Computed values

Crystal & Symmetry & Case & Method & Workfunction [eV] \\
\hline
(10-10)-oriented Zr5NiSn3 surface & No. 193 & spin polarization neglected & DFT (PBEsol) & 4.3 \\